We ran r2SCAN+rVV10 on the band of the antisymmetric Si-C stretch of CH3 bonded to Si (mixed with the rock of CH3 bonded to Si; one mode per cell) at the reacting site after the step SiMe3(NMe2) → SiMe3* + NMe2* on bare α-quartz SiO₂(0001) reconstructed with surface Si-O-Si bridges (1.4 nm² cell) (remark: the product may have lower forms) and found that its avg. bond length (stretching bonds) is 1.862 Å, its Cartesian spring constant between the bonded atoms along the internuclear axis is 15.1 eV/Å² and its share of the assigned vibration in the band is 50 %. We ran GGA-PBEsol on the band of the Mo-N stretch of N bonded to Mo and Si (mixed with the Si-N stretch of N bonded to Mo and Si; twist of NH2 bonded to two Si; one mode per cell) at the reacting site before the step N-MoCl4* + NH3 → N-MoCl3(NH2)* + HCl (earlier: MoCl5 binds at N-H and loses Cl as HCl; one surface proton had also moved) on β-Si₃N₄(0001) with NH₂ and NH coverages of 6.0 and 6.0 nm⁻² (1.5 nm² cell) and found that its avg. bond length (stretching bonds) is 1.731 Å. We ran r2SCAN+rVV10 on the band of the symmetric N-C stretch of CH3 bonded to N (one mode per cell) at the reacting site after the step SiMe3(NMe2) → SiMe3* + NMe2* on bare monoclinic ZrO2(-111) (1.3 nm² cell) (remark: the product may have lower forms) and found that its avg. bond length (stretching bonds) is 1.472 Å and its Cartesian spring constant between the bonded atoms along the internuclear axis is 16.8 eV/Å². We ran rev-vdW-DF2 on the band of the Ge-H stretch of GeH bonded to three Si (one mode per cell) at the reacting site before the step Br* + H* → HBr(g) (at neighbouring atoms of two dimers in one row (Ge-Br and Ge-H)) on Si(001)-2×1 with all other surface sites capped by H (2.4 nm² cell) and found that its avg. bond length (stretching bonds) is 1.550 Å. When the band of the Al-O stretch of OH bonded to Al (mixed with the motion of the slab's own bonds; bend of OH bonded to Al; the lower in wavenumber of 2 such; one mode per cell) at the reacting site before the step O-H* + HfCl4 → O-HfCl3* + HCl on amorphous Al₂O₃ with a surface OH density of 7.2 nm⁻² (1.1 nm² cell) is calculated with GGA-PBEsol (remark: one small patch, and a learned potential made the glass; other bonds also changed, which the equation doesn't show), the avg. bond length (stretching bonds) is 1.745 Å. When the band of the O-H stretch of hydrogen-bonded OH bonded to Ga and In (one mode per cell) at the reacting site before the step O-H* + O-SiMe2(NMe2)* → (O)2SiMe2* + HNMe2 (earlier: SiMe2(NMe2)2 binds at O-H and loses NMe2 as HNMe2) on amorphous InGaZnO4 with 6.9 OH per nm² (1.2 nm² cell) is calculated with GGA-PBEsol (remark: one small patch, and a learned potential made the glass), the avg. bond length (stretching bonds) is 1.065 Å. We ran r2SCAN+rVV10 on the band of the Mo-O stretch of O bonded to Mo (one mode per cell) at the reacting site after the step MoO2Cl2 → MoO2Cl* + Cl* on Ga₂O₃(010) (β phase, clean surface) (1.4 nm² cell) (remark: other bonds also changed, which the equation doesn't show; the product may have lower forms) and found that its avg. bond length (stretching bonds) is 1.671 Å and its Cartesian spring constant between the bonded atoms along the internuclear axis is 52.8 eV/Å². When the band of the Mo-O stretch of O bonded to Mo (one mode per cell) at the reacting site after the step MoO2Cl2 → MoO2Cl* + Cl* on anatase TiO₂(101), bare (1.2 nm² cell) is calculated with r2SCAN+rVV10 (remark: the product may have lower forms), the avg. bond length (stretching bonds) is 1.667 Å and the Cartesian spring constant between the bonded atoms along the internuclear axis is 52.8 eV/Å². When the band of the W-Cl stretch of Cl bonded to W (one mode per cell) at the reacting site after the step WCl5 → WCl4* + Cl* on bare Ru(0001) (1.0 nm² cell) is calculated with rev-vdW-DF2 (remark: other bonds also changed, which the equation doesn't show; the product may have lower forms), the avg. bond length (stretching bonds) is 2.324 Å. When the band of the Al-O stretch of OH bonded to Al (mixed with the motion of the slab's own bonds; the lower in wavenumber of 2 such; 8 modes per cell) on AlN(0001), with OH on three in four of the top Al atoms and H2O on the rest (1.0 nm² cell) is calculated with rev-vdW-DF2 (remark: the slab has an unscreened polarization field), the avg. bond length (stretching bonds) is 1.778 Å. When the band of the C-H stretch of CH bonded to two C and two Mo (the lower in wavenumber of 2 such; one mode per cell) at the reacting site after the step aniline → NHPh* + H* (aniline dissociates at a bond to H) on pristine Mo(110) (1.1 nm² cell) is calculated with rev-vdW-DF2 (remark: the product may have lower forms), the avg. bond length (stretching bonds) is 1.116 Å. We ran rev-vdW-DF2 on the band of the symmetric Mo-O stretch of O bonded to Mo and Rh (one mode per cell) at the reacting site before the step MoO2Cl* → MoO2* + Cl* (earlier: MoO2Cl2 dissociates at its bond to Cl) on pristine Rh(111) (1.0 nm² cell) and found that its avg. bond length (stretching bonds) is 1.771 Å. When the band of the O-H stretch of hydrogen-bonded OH bonded to two Hf (the higher in wavenumber of 2 such; one mode per cell) at the reacting site after the step N-H* + HfCl4 → N-HfCl3* + HCl on monoclinic HfO₂(001) after amination, bearing bridging NH₂ at 3.8 nm⁻² and bridging OH at 3.8 nm⁻² (1.1 nm² cell) is calculated with GGA-PBEsol (remark: the product may have lower forms), the avg. bond length (stretching bonds) is 1.030 Å. We ran GGA-PBEsol on the band of the Ir-F stretch of F bonded to Ir (one mode per cell) at the reacting site before the step F* + H* → HF (earlier: HF dissociates at a bond to H) on pristine Ir(111) (1.0 nm² cell) and found that its avg. bond length (stretching bonds) is 1.947 Å. When the band of the Mo-Cl stretch of Cl bonded to Mo (one mode per cell) at the reacting site after the step MoO2Cl2 → MoO2Cl* + Cl* on pristine Cu(111) (0.9 nm² cell) is calculated with rev-vdW-DF2 (remark: the product may have lower forms), the avg. bond length (stretching bonds) is 2.265 Å.